Simulation summary

crystal  space group  functional  magnitude of C$_{Q}$(Ge) [MHz]  highest Ge NQR frequency [MHz]
tetragonal La$_{2}$Ni$_{4}$GeP$_{3}$  No. 115  r²SCAN  69.8  11.6